Simulation summary

r2SCAN predicts that an In atom (bonded to 6 O; 2.61 Å from the defect) at interstitial H (charge +1; as a hydroxyl; nearest metals Zn at 2.4 Å, Zn at 2.5 Å, In at 2.6 Å, Ga at 2.9 Å and In at 3.0 Å) in amorphous InGaZnO4 generated with a cooling rate of 3 K/ps (remark: such values missed their lab check, which had only other elements; a learned potential made the glass; includes a lasting rearrangement of the glass) has a quadrupole coupling C_Q of ¹¹⁵In of 202 MHz and a field-gradient asymmetry η of 0.86.